DFT results

We ran RPBE//rev-vdW-DF2 on atomic H adsorbed on Ir(211) precovered with 14.6 F per nm² (1.09 nm² cell) (remark: the same calculation in rev-vdW-DF2 missed its lab check on clean surfaces; the layer has a lower arrangement that the search missed) and found that its formation energy with H2(g) as the reference state is -0.01 eV and its coverage-induced change in adsorption energy from the clean surface (positive if weaker) is 0.63 eV.